Calculated properties

When LaZr3F15 in R3m is calculated with DFT-r2SCAN, the magnitude of C_Q(Zr) is 44.6 MHz and the frequency of the uppermost Zr NQR line is 12.2 MHz. When La3Ni4Cu2 in C2/m is calculated with DFT-r2SCAN, the 3d-projected electron count per Cu site in the occupied bands is 9.7 and the occupied Cu 3d band centre relative to E_F is -3.13 eV. When CuAl in Cmcm is calculated with DFT-r2SCAN, the volume-normalized absorption cross section of a small nanosphere in water (400–700 nm) is 12 μm²/μm³ and the volume-normalized absorption cross section of a small nanosphere in water (700–1350 nm) is 3.4 μm²/μm³. We ran DFT-r2SCAN on Ti2PdAl in P4/mmm and found that its E_f is -0.54 eV per atom. When C7H6BFO2 in P-1 is calculated with r2SCAN + SOC, the r2SCAN band gap with spin-orbit coupling is 4.26 eV. When Pd5Cd in Cmmm is calculated with DFT-r2SCAN, the Pd 4d contribution to N(E_F) in states per eV per Pd atom is 1.14 and the Cd 4d contribution to N(E_F) in states per eV per Cd atom is 0.009. We ran DFT-r2SCAN on the 119Sn Mössbauer spectrum of Sr2Zn3In4Sn in P-4m2 and found that its Sn isomer shift relative to CaSnO3 or SnO2 is 2.14 mm/s, its nuclear quadrupole splitting of Sn is 0.75 mm/s, its principal EFG component V_zz at the Sn site is -9.03 ×10²¹ V/m² and its Sn-site field-gradient asymmetry parameter is 0.00. We ran r2SCAN+U+rVV10 on ordered Zr0.5Ti0.5I3 in C2/m and found that its Bader volume averaged over Zr sites is 14.2 Å3, its Bader volume averaged over Ti sites is 12.7 Å3 and its Bader volume averaged over I sites is 46.3 Å3.